We ran PBEsol+SOC on SrAuSi in P-6m2 (remark: doubtful) and found that its density of states within about 0.4 eV of the Fermi level is 0.525 states/eV per atom.
We ran MS-PBEl on NbTi3 in Amm2 (remark: doubtful: it includes the strain energy of another functional's geometry) and found that its energy of formation is 0.06 eV/atom.